DFT results

| Compound | Symmetry | System | Functional | Result |
|---|---|---|---|---|
| orthorhombic NiGe | Pnma, No. 62 | +3% biaxial strain parallel to (001) | PET-MAD-S 1.6 (machine-learned potential) | strain energy Es 12.95 meV/atom; mean in-plane stress (negative in compression) 4.969 GPa |
| Zn5HgS3Te3 | P3m1 | - | PET-MAD-S 1.6 (machine-learned potential) | G_VRH 24.53 GPa; Hill-averaged Young's modulus 64.12 GPa; c11 88.33 GPa; c12 40.18 GPa; c13 33.28 GPa; c33 109.2 GPa |